Calculated properties

Formula & Space group & System & Theory & Remark & ΔHf [eV/atom] & experimental value \\
\hline
tetragonal Ti₄CoCu₈Al₃ intermetallic & P4/mmm, no. 123 & - & PET-OMat-S (machine-learned potential) & - & -0.13 & - \\
tetragonal Sr₂Rh₄NiBi₃ intermetallic & P4̄m2, no. 115 & - & mBEEF & doubtful: it includes the strain energy of another functional's geometry & -0.42 & - \\
SnS & P4/nmm & started as P4/nmm & DFT (LDA) & doubtful: it includes the strain energy of another functional's geometry & -0.41 & SnS (Pnma): formation enthalpy -100 kJ/mol, or -0.518 eV/atom (298 K) \\
orthorhombic magnesium cadmium tin selenide (MgCd₂SnSe₄) & Imm2, no. 44 & - & mBEEF & doubtful: it includes the strain energy of another functional's geometry & -0.38 & - \\
triclinic C₁₂H₄I₄O₂S₄ & P1̄, no. 2 & - & HSE06+D3(BJ) & - & 0.05 & - \\
PbLaBiZrO6 & R3 & - & hybrid DFT (HSE06) & - & -2.43 & - \\
tetragonal lutetium bismuth oxide (LuBiO₄) & I4₁/a, no. 88 & - & DFT-PBEsol & - & -2.05 & - \\
CoCuBi & F-43m & - & PET-OMat-S (machine-learned potential) & - & 0.61 & - \\
Ba2SrCaS4 & P2/m & - & PET-MAD-S 1.6+D3(BJ) (machine-learned potential) & - & -2.54 & - \\
Co2Ag3Ni3 & Amm2 & - & DFT-PBEsol & - & 0.23 & - \\
Hf2TiGeO8 & Cmmm & - & DFT (r2SCAN) & - & -3.19 & - \\
orthorhombic iridium rhodium aluminum germanide (Ir₂Rh₄Al₃Ge₃) & Pmmm, no. 47 & - & DFT (r2SCAN) & - & -0.62 & - \\
orthorhombic indium copper vanadium sulfide (In₂CuVS₄) & Amm2, no. 38 & - & MACE-MPA-0 (machine-learned potential) & doubtful: it relaxed to a cell whose proportions differ from the given one's by over 8% & -0.43 & - \\
tetragonal yttrium nickel aluminum germanide (Y₂Ni₃AlGe₄) & P4̄m2, no. 115 & - & vdW-DF-cx & doubtful: it includes the strain energy of another functional's geometry & -0.69 & - \\
Mg3LiAg2 & P4/mmm & - & r²SCAN+D3(BJ) & doubtful: it includes the strain energy of another functional's geometry & -0.18 & - \\
triclinic C₁₂H₄I₄Se₂S₄ & P1̄, no. 2 & - & r²SCAN+D3(BJ)-ATM & - & 0.21 & - \\
trigonal As₂Ba₃S₈ & P3̄m1, no. 164 & - & DFT (r2SCAN) & - & -1.31 & - \\
CsRbCaH4 & Cmcm & - & SCAN+rVV10 & - & -0.46 & - \\
monoclinic Sr₂AgCd intermetallic & P2₁/m, no. 11 & - & PET-OMat-S (machine-learned potential) & - & -0.32 & - \\
trigonal NbS₂Se₂Te₂W₂ & P3m1, no. 156 & - & rev-vdW-DF2 & - & -0.56 & - \\
tetragonal titanium aluminum platinum phosphide (TiAlPt₁₀P₂) & I4/mmm, no. 139 & - & DFT (LDA) & doubtful: it includes the strain energy of another functional's geometry & -0.66 & - \\
orthorhombic strontium magnesium oxide (SrMgO₂) & Cmcm, no. 63 & - & DFT (r2SCAN) & - & -2.86 & - \\
La3Cu4In4 & I-43m & - & DFT (r2SCAN) & - & -0.38 & - \\
CdCu2O3 & Cmmm & - & hybrid DFT (HSE06) & doubtful: it includes the strain energy of another functional's geometry & -0.52 & - \\